## interstitial-type H defect near the interface of an orthorhombic Hf0.5Zr0.5O2(100) layer on non-crystalline SiO2, 2.8 Å into the amorphous SiO2 from interface 2, bonded to 1 O at charge +1, bonded to 1 Si + 1 Zr at charge -1
r²SCAN results
remark: one site in one model; its depth differs with its charge; the same calculation in HSE06 missed its lab check
Fermi energy, from the orthorhombic Hf0.5Zr0.5O2 VBM, at which charge states +1 and -1 are equally stable: 2.89 eV